SnS₂, atomically thin sheet
functional: rev-vdW-DF2
electron affinity: 6.09 eV

BN, atomically thin sheet
functional: GGA-PBEsol
electron affinity: 1.25 eV

FeScCl₆, atomically thin sheet, in-plane ε_xx = ε_yy = +1%
functional: GGA-PBE
electron affinity: 6.50 eV

MoTe₂, atomically thin sheet, in-plane ε_xx = ε_yy = +0.5%
functional: GGA-PBEsol
electron affinity: 3.80 eV